Simulation summary

[a mean-field microkinetic model on optB88-vdW//rev-vdW-DF2 (worse than guessing on published processes)] thermal ALD of MoSi2 on Si-terminated hexagonal MoSi2(10-11) from MoCl5, then Si2H6, doses: 10 Pa for 2 s then 100 Pa for 10 s, with 5 s purges (remark: this model missed its lab check; some by-products' volatility is assumed; saturation is unsure, as dense layers rebuild the surface; etching; that may be false, as this functional puts deposition too far uphill; the amount may depend on the film's assumed reach): net Mo atom uptake per ALD cycle at 300 °C = -0.52 atoms/nm², net Si atom uptake per ALD cycle at 300 °C = -1.0 atoms/nm², net Mo atom uptake per ALD cycle at 400 °C = -5.0 atoms/nm², net Si atom uptake per ALD cycle at 400 °C = -10 atoms/nm²
[transition-state theory on ωB97M-V//r²SCAN+rVV10] a-Si3N4 with 4.3 NH2/nm² and 4.3 NH/nm², MoO2Cl2 adsorbed on a full inhibitor layer of butanoic acid (bound by nPrCOOH + NH2* → C4H7O2* + NH3; 4.3 per nm²), less one molecule per cell,, 1.16 nm² cell, gas at 10 Pa (remark: not checked against measurements; one patch of a glass that a learned potential made; the slab has a lower form; with estimated vibrations): log10 of the equilibrium fractional coverage of the molecular (non-dissociated) precursor state at 400 °C, ignoring its reactions = -7.0
[PBEsol on r²SCAN+rVV10 geometries] Ruddlesden-Popper phase Sr4Ti3O10, stress-free, space group Cmce, the ideal Ruddlesden-Popper cell's axes a ≤ b (remark: not checked against measurements; its symmetry isn't settled): site-averaged aa component of the Sr Born effective charge tensor = 2.47 e, average Born effective charge of Sr along the b axis = 2.47 e, ⟨Z*cc⟩ of Sr = 2.67 e, site-averaged aa component of the Ti Born effective charge tensor = 7.14 e, average Born effective charge of Ti along the b axis = 7.14 e, ⟨Z*cc⟩ of Ti = 6.19 e
[PBE0-D3(BJ)/SMD//B3LYP-D4] the aqueous cleavage of the As-O bond of As(OH)2-OAs(OH)2 (a cluster model of the native oxide of a III-V compound of As) by water, 3 further explicit waters, in pure water, associative path (remark: this method missed its lab check): ΔGRC relative to isolated reactants (T = 25 °C) = 10.7 kJ/mol, Gibbs free energy change for forming the intermediate adduct from the separated reactants at 25 °C = 77.7 kJ/mol, Gibbs free energy change from the separated reactants to the product complex at 25 °C = 5.5 kJ/mol
[r²SCAN ΔSCF] gallium nitride GaN, Sn_Ga, charge +1, atom: Ga with 4 N at 1.93 to 1.97 Å, 3.2 Å from the defect (remark: such values missed their lab check, which had only other elements): Ga 2p binding energy shift with respect to the pristine bulk = 0.45 eV, initial-state Ga 2p binding-energy shift with respect to the pristine crystal = 0.46 eV, screening contribution to the Ga 2p binding-energy shift with respect to the pristine crystal = -0.01 eV
[optB88-vdW//rev-vdW-DF2] Nb(CH3O)4(ads) → Nb(CH3O)3(ads) + CH3O(ads) on NbSi2(10-12) with Si termination (remark: the same calculation in rev-vdW-DF2 missed its lab check; no saddle was found on the path): maximum energy along the proposed reaction path, relative to the adsorbed reactant = 0.02 eV
[r²SCAN+rVV10] F-covered Ru(0001) (1.0 F atoms per nm² on the terrace), etch step *RuF + *F → RuF2(g) (the Ru is an adatom, and takes F from the terrace), 1.01 nm² cell (remark: not checked against measurements): energy change of the surface reaction up to the adsorbed products, without desorption = 0.37 eV
[rev-vdW-DF2] bare Cu(100) surface, ordered monolayer of the carboxylic acid C9H18O2 (R-COOH → RCOO* + ½ H2, R = octyl), 4.51 molecules per nm², 2 per cell (remark: this kind of calculation missed its lab check): monolayer height, measured from the uncoated surface's highest atom to the molecules' highest atom with H omitted = 10.4 Å
[DFT-PBEsol] titanium silicide Ti5Si3 in P6_3/mcm, V_Si (remark: the same calculation in r2SCAN missed its lab check on diffusion in compounds): Em along c = 2.19 eV, defect formation energy plus migration barrier along the c axis, stoichiometric crystal at 300 °C = 4.35 eV
[ωB97X-D3(BJ)] gaseous Ru(O)H2⁻, doublet, anion of: dihydridooxoruthenium: q_Hirshfeld(Ru) = -0.09 e, q_Hirshfeld(O) = -0.47 e, Hirshfeld partial charge on each hydrogen atom = -0.22 e, Hirshfeld spin population on the Ru atom = 0.81, Hirshfeld spin population on the O atom = 0.19, Hirshfeld ρs per H atom = 0.00
[DFT-r2SCAN] low-density non-crystalline InGaZnO4 (mass density 4.75 g/cm³), O atom (neighbours Zn at 1.98 Å (which has 4 O), Zn at 1.98 Å (4 O), In at 2.05 Å (4 O); 2.66 Å from the defect) at interstitial H (charge -1; as H on metal; nearest metals Ga at 1.6 Å, In at 2.3 Å, Zn at 2.7 Å, Ga at 3.0 Å and Ga at 3.0 Å) (remark: such values missed their lab check; a learned potential made the glass; usually not the lowest form at this charge; includes a lasting rearrangement of the glass): ¹⁷O C_Q = 4.06 MHz, EFG asymmetry parameter η = 0.55
[HSE06 on r²SCAN geometries] a-In–Ga–Zn–O with cation ratio In:Ga:Zn = 1:3:6, Zn atom (bonded to 4 O; 3.76 Å from the defect) at an O vacancy holding one H (charge +1; as H on metal; the missing O was bonded to 1 In, 1 Ga and 2 Zn; nearest metals Ga at 1.9 Å, Zn at 2.0 Å, Zn at 2.4 Å, In at 2.8 Å and Zn at 3.6 Å) (remark: such values missed their lab check; a learned potential made the glass): ⁶⁷Zn NQCC (C_Q) = 18.4 MHz
[r²SCAN+rVV10//rev-vdW-DF2] the reaction CH3C(O)O* → CH2C(O)O* + H* on Mo(110) (remark: not checked against measurements): ΔrE for separately adsorbed species = -0.31 eV
[r²SCAN+rVV10] HfI4 adsorbed on hydroxylated monoclinic ZrO2(-111), with 4.5 bridging OH per nm², coverage 0.75 per nm², intact (remark: a bond of the surface opens): energy cost of deforming the surface to its adsorbed geometry = 2.21 eV, ΔE_def of the adsorbate = 2.14 eV, interaction energy of adsorbate and substrate frozen in their adsorbed geometries = -7.65 eV, dispersion component of the adsorption energy from the nonlocal correlation functional = -0.76 eV, zero-point energy change upon adsorption (ΔZPE) = 0.02 eV, highest harmonic vibrational frequency of the adsorbate = 169 cm-1
[r²SCAN+rVV10] initially bare NiAl(110), after adsorbing 1.1 Cl per nm², 0.92 nm² cell: mean Bader charge before modification of surface Ni bonded to 1 Cl of the added atoms = -1.81 e, ⟨q_Bader⟩ after modification, surface Ni coordinated by 1 added Cl = -1.42 e, ⟨d(Ni–Al)⟩ of the intact back bonds before modification for surface Ni bonded to 1 of the added Cl atoms = 2.448 Å, dbb(Ni–Al), mean over intact back bonds, after modification, surface Ni bonded to 1 added Cl = 2.488 Å
[r²SCAN on r²SCAN+rVV10 geometries] W-site-doped 2H-WSe2 (P63/mmc) with an atomic ratio Ta/(W + Ta) of 3.12% (5.0×10²⁰ cm⁻³), bulk layered crystal, periodic array of neutral dopants, at the undoped r2SCAN+rVV10 lattice, no spin-orbit coupling (remark: not checked against measurements; the sampled k-points may miss some valleys): Fermi level position below the valence band maximum = 0.223 eV, conduction band edge energy measured from the Fermi level = 1.330 eV
[DFT-HSE06] monoclinic HfO2 in P21/c, Si on Hf's site next to interstitial N, charge 0, spin 1/2, about C1 symmetry, nucleus: Hf with 7 O at 2.00 to 2.19 Å, 3.07 Å from the atom with the most spin (remark: this charge is never the stable one; the isotropic part lacks core polarization): principal component of A(¹⁷⁷Hf) with the smallest absolute value = 17.2 MHz, ¹⁷⁷Hf HFC principal value Aii (second largest in magnitude) = 17.5 MHz, principal component of A(¹⁷⁷Hf) with the largest absolute value = 24.9 MHz
[RPBE] cobalt silicide CoSi2 in Fm-3m, fluorite-type structure, in shear on (001) along [100], other stresses relaxed (remark: past the first instability in r2SCAN): τ_true(γ = 24.5%) = 9.90 GPa, τ_true(γ = 27.3%) = 10.8 GPa, τ_true(γ = 28%) = 10.7 GPa, τ_true(γ = 28.9%) = 10.5 GPa, τ_true(γ = 29.8%) = 10.1 GPa, τ_true(γ = 31.5%) = 9.00 GPa
[PBEsol on HSE06 geometries] Si2N2O in Cmc21, F on O's site next to interstitial H, charge -1, spin 1/2, about Cs symmetry, nucleus: Si with 1 O at 1.64 Å and 3 N at 1.72 to 1.73 Å, 3.07 Å from the atom with the most spin, mean of 2 alike (remark: this charge is never the stable one; the isotropic part lacks core polarization): Fermi-contact hyperfine coupling a for silicon-29 = -25.9 MHz, ²⁹Si dipolar hyperfine coupling T (A∥ = a_iso + 2T) = -1.38 MHz
[r²SCAN+rVV10] (CH3)2NH adsorbed on the clean Co(0001) surface, coverage 1.19 per nm², intact: energy cost of deforming the surface to its adsorbed geometry = 0.15 eV, ΔE_def of the adsorbate = 0.03 eV, interaction energy of adsorbate and substrate frozen in their adsorbed geometries = -1.42 eV, dispersion component of the adsorption energy from the nonlocal correlation functional = -0.35 eV
[DFT-r2SCAN] a-In–Ga–Zn–O with cation ratio In:Ga:Zn = 2:1:2, In atom (bonded to 7 O at 2.13 to 2.40 Å), defect-free, quenched sample 1 (remark: such values missed their lab check, which had only other elements; a learned potential made the glass): ¹¹⁵In nuclear quadrupole coupling constant (C_Q) = -197 MHz, EFG asymmetry parameter η = 0.55
[PBE0-D3(BJ)] gas-phase reaction Ir(C5Me5)(cod) → Ir(cod) + C5Me5, cod: 1,5-cyclooctadiene (remark: not checked against measurements): ΔH_diss(298 K) of the bond = 464.5 kJ/mol, entropy of reaction, ΔS_rxn (T = 298 K, P = 1 bar) = 235 J/(mol K)
[ωB97M(2)//PBE0-D3(BJ)] gas-phase reaction [Cd(OiPr)2]2 → 2 Cd(OiPr)2 (remark: not checked against measurements): ΔH_diss at 298 K = 162.0 kJ/mol
[TASK on r²SCAN geometries] germanium (space group Fd-3m) substitutionally doped with antimony to 8.1×10²⁰ atoms/cm³ (1.85 atomic percent), periodic array of neutral dopants, at the undoped r2SCAN lattice, no spin-orbit coupling, conduction band edge taken at L (remark: not checked against measurements): number of free electrons per dopant atom = 1